DFT results

Al6Ni3Pt [P3m1]
functional: MACE-MPA-0 (machine-learned potential)
bulk modulus B: 145 GPa

VMoS4, neutral sulfur vacancy (next to 1 Mo and 2 V) in a sheet, 36-site supercell, all Δμ = 0 relative to the elemental phases
functional: r²SCAN+SOC
defect formation enthalpy ΔH_f: 1.80 eV

InGa5Sb3Bi2As [Pmm2]
functional: BEEF-vdW
DOS within ~0.4 eV of E_F: 0.072 states/eV per atom

Co2Na5S4Br [Imm2]
functional: PBEsol+DMFT
max. long-lived d moment (PM state): 2.804 μ_B
largest instantaneous d-electron local moment: 2.844 μ_B